PBEsol + non-self-consistent spin-orbit coupling on rescaled r²SCAN geometries run on tetragonal MoSi₂ (moly disilicide) (I4/mmm, No. 139), free-standing 0.59 nm thick (101) film, 6-atomic-layer slab, both surfaces Si-terminated, unrelaxed spacing of 0.99 Å to the subsurface Mo layer, T = 300 K, transport along [11̄1̄] (remark: not checked against measurements) finished: conductance per unit width in the ballistic limit (Fermi energy shifted by -0.2 eV) = 4.91 G₀/nm, conductance per unit width in the ballistic limit (Fermi energy shifted by -0.1 eV) = 4.79 G₀/nm, conductance per unit width in the ballistic limit (Fermi energy shifted by +0.1 eV) = 4.52 G₀/nm, conductance per unit width in the ballistic limit (Fermi energy shifted by +0.2 eV) = 4.70 G₀/nm
PBEsol + non-self-consistent spin-orbit coupling on rescaled r²SCAN geometries run on NbAs (I41md), free-standing 0.69 nm thick (100) film, 4 atomic layers, with 2.4 H atoms/nm² adsorbed in an ordered layer on the top face, 300 K, current along [001] (remark: not checked against measurements; a slightly lower magnetic state may exist) finished: conductance per unit width in the ballistic limit (Fermi energy shifted by -0.2 eV) = 0.955 G₀/nm, conductance per unit width in the ballistic limit (Fermi energy shifted by -0.1 eV) = 1.68 G₀/nm, conductance per unit width in the ballistic limit (Fermi energy shifted by +0.1 eV) = 2.62 G₀/nm, conductance per unit width in the ballistic limit (Fermi energy shifted by +0.2 eV) = 1.93 G₀/nm